Within hybrid DFT (HSE06), CO2 [Fm-3m] (remark: doubtful: it includes the strain energy of another functional's geometry) is found to have a ΔE (vs. Pa-3 phase) of 4180 meV atom⁻¹.
Within MACE-MPA-0 (machine-learned potential), Ga [Fm-3m, No. 225] is found to have a ΔE (vs. Pa-3 phase) of -16.50 meV atom⁻¹.